Q: What does r2SCAN on HSE06 geometries give for the complex formed by an O vacancy and Si on the Hf site in polar orthorhombic hafnia [Pca2_1] (charge -3, spin 1/2, on the O site with 3 Hf at a mean 2.10 Å, about C1 symmetry, nucleus: O with 3 Hf at 2.06 to 2.11 Å, 2.93 Å from the atom with the most spin) (remark: the electron may be partly the host's own; the sign means little, as η is near 1)?
A: The ¹⁷O quadrupole coupling constant is 1.71 MHz.